First-principles data

ditin(II) oxide sulfate (Sn2O(SO4)) [No. 114]
functional: DFT (r2SCAN)
density: 4.29 g/cm3
energy relative to competing phases: 164 meV atom⁻¹
cohesive energy per atom: 4.41 eV per atom
experiment: density = 4.35 g/cm³ (calculated from X-ray cell)

TlBa6TiRu4O18 [P-3m1]
functional: r²SCAN+rVV10
density: 6.64 g/cm3
energy relative to competing phases: 22 meV atom⁻¹
cohesive energy per atom: 5.58 eV per atom
electronic density of states at the Fermi level N(EF): 0.12 per eV per atom

Sc3AlO6 [No. 148]
functional: DFT (r2SCAN)
density: 3.90 g/cm3
energy relative to competing phases: -1 meV atom⁻¹
cohesive energy per atom: 6.98 eV per atom

Gd10Lu3Sc3O24 [No. 148]
functional: DFT (r2SCAN)
density: 7.41 g/cm3
energy relative to competing phases: 39 meV atom⁻¹
cohesive energy per atom: 7.08 eV per atom

Th2Hf3 [Cmcm]
functional: DFT (r2SCAN)
density: 12.42 g/cm3
energy relative to competing phases: 89 meV atom⁻¹
cohesive energy per atom: 6.11 eV per atom
electronic density of states at the Fermi level N(EF): 1.10 per eV per atom

Ca2Pt [No. 62]
functional: DFT (r2SCAN)
density: 5.86 g/cm3
energy relative to competing phases: 12 meV atom⁻¹
cohesive energy per atom: 4.09 eV per atom
electronic density of states at the Fermi level N(EF): 0.32 per eV per atom

H2SiCO [Cmc21]
functional: r²SCAN+rVV10
density: 1.99 g/cm3
energy relative to competing phases: 37 meV atom⁻¹
cohesive energy per atom: 5.08 eV per atom

NaTaN2 [No. 227]
functional: DFT (r2SCAN)
density: 8.44 g/cm3
energy relative to competing phases: 65 meV atom⁻¹
cohesive energy per atom: 5.70 eV per atom

Ti3VPt4Si4 [No. 215]
functional: DFT (r2SCAN)
density: 9.01 g/cm3
energy relative to competing phases: 64 meV atom⁻¹
cohesive energy per atom: 5.94 eV per atom
electronic density of states at the Fermi level N(EF): 0.10 per eV per atom

beryllium difluoride (BeF2) [No. 2]
functional: r²SCAN+rVV10
density: 1.89 g/cm3
energy relative to competing phases: 28 meV atom⁻¹
cohesive energy per atom: 5.38 eV per atom
experiment: BeF2 (amorphous): density = 1.986 g/cm³ (298 K); BeF2 (phase not stated): cohesive energy = 359.4 kcal/mol (experimental atomization energy per formula unit)

La3Bi5O12 [No. 217]
functional: DFT (r2SCAN)
density: 7.50 g/cm3
energy relative to competing phases: -37 meV atom⁻¹
cohesive energy per atom: 5.12 eV per atom

Sc13S16 [No. 166]
functional: DFT (r2SCAN)
density: 3.17 g/cm3
energy relative to competing phases: 85 meV atom⁻¹
cohesive energy per atom: 5.56 eV per atom
electronic density of states at the Fermi level N(EF): 0.42 per eV per atom

ordered Mg0.75Zn0.25Sc2Se4 [No. 115]
functional: r²SCAN+rVV10
density: 4.29 g/cm3
energy relative to competing phases: 5 meV atom⁻¹
cohesive energy per atom: 4.78 eV per atom

Pb2Co3VF12 [No. 146]
functional: hybrid DFT (HSE06)
density: 5.42 g/cm3
energy relative to competing phases: 74 meV atom⁻¹

Ti15Ga5Sn4 [No. 63]
functional: DFT (r2SCAN)
density: 6.04 g/cm3
energy relative to competing phases: 32 meV atom⁻¹
cohesive energy per atom: 4.51 eV per atom
electronic density of states at the Fermi level N(EF): 0.40 per eV per atom

BiVO3 [No. 161]
functional: DFT (r2SCAN)
density: 8.30 g/cm3
energy relative to competing phases: 123 meV atom⁻¹
cohesive energy per atom: 5.04 eV per atom

YMg2 [No. 227]
functional: DFT (r2SCAN)
density: 2.93 g/cm3
energy relative to competing phases: -9 meV atom⁻¹
cohesive energy per atom: 2.63 eV per atom
electronic density of states at the Fermi level N(EF): 0.95 per eV per atom

Cs2GeSe3 [C2/m]
functional: DFT (r2SCAN)
density: 4.11 g/cm3
energy relative to competing phases: -32 meV atom⁻¹
cohesive energy per atom: 3.21 eV per atom
experiment: Cs2GeSe3 (monoclinic): density = 4.248 g/cm³ (calculated from X-ray cell)

Ta8MoN9 [No. 160]
functional: DFT (r2SCAN)
density: 14.41 g/cm3
energy relative to competing phases: 27 meV atom⁻¹
cohesive energy per atom: 7.48 eV per atom
electronic density of states at the Fermi level N(EF): 0.10 per eV per atom

Pd4Pt2Au3Bi [No. 139]
functional: r²SCAN+rVV10
density: 16.38 g/cm3
cohesive energy per atom: 4.50 eV per atom
electronic density of states at the Fermi level N(EF): 0.412 per eV per atom

C3H3N3S3 [No. 2]
functional: r²SCAN+rVV10
density: 1.85 g/cm3
energy relative to competing phases: 100 meV atom⁻¹
cohesive energy per atom: 4.53 eV per atom

Cr5B4 [Immm]
functional: DFT (r2SCAN)
density: 6.40 g/cm3
energy relative to competing phases: 48 meV atom⁻¹
cohesive energy per atom: 5.02 eV per atom
electronic density of states at the Fermi level N(EF): 0.55 per eV per atom

Bi3IrSi4Te12 [No. 146]
functional: r²SCAN+rVV10
density: 6.45 g/cm3
cohesive energy per atom: 3.42 eV per atom

SiSe2 [P21/c]
functional: r²SCAN+rVV10
density: 3.87 g/cm3
energy relative to competing phases: -502 meV atom⁻¹
cohesive energy per atom: 3.90 eV per atom
experiment: SiSe2 (phase not stated): density = 3.665 g/cm³, cohesive energy = 3.61 eV per atom (heats of formation)

Sc3HfN [P-3m1]
functional: DFT (r2SCAN)
density: 5.76 g/cm3
energy relative to competing phases: 43 meV atom⁻¹
cohesive energy per atom: 5.49 eV per atom
electronic density of states at the Fermi level N(EF): 0.64 per eV per atom

ZrSnO3 [R-3]
functional: DFT (r2SCAN)
density: 4.70 g/cm3
energy relative to competing phases: 132 meV atom⁻¹
cohesive energy per atom: 6.14 eV per atom

ordered LiSn0.5Ge0.5S2 [No. 8]
functional: DFT (r2SCAN)
density: 3.19 g/cm3
energy relative to competing phases: 16 meV atom⁻¹
cohesive energy per atom: 3.64 eV per atom

Si2BP [No. 122]
functional: DFT (r2SCAN)
density: 2.68 g/cm3
energy relative to competing phases: 36 meV atom⁻¹
cohesive energy per atom: 4.93 eV per atom

Ni3BeSi2 [No. 164]
functional: DFT (PBEsol)
density: 6.57 g/cm3
energy relative to competing phases: 43 meV atom⁻¹
electronic density of states at the Fermi level N(EF): 0.30 per eV per atom

NdPt3Be2 [No. 62]
functional: DFT (r2SCAN)
density: 12.49 g/cm3
energy relative to competing phases: 204 meV atom⁻¹
electronic density of states at the Fermi level N(EF): 0.33 per eV per atom

MgZn4O5 [P21]
functional: r²SCAN+rVV10
density: 5.18 g/cm3
energy relative to competing phases: 24 meV atom⁻¹
cohesive energy per atom: 4.17 eV per atom

Zr2CuN [P63/mmc]
functional: DFT (r2SCAN)
density: 6.96 g/cm3
energy relative to competing phases: 201 meV atom⁻¹
cohesive energy per atom: 5.91 eV per atom
electronic density of states at the Fermi level N(EF): 0.67 per eV per atom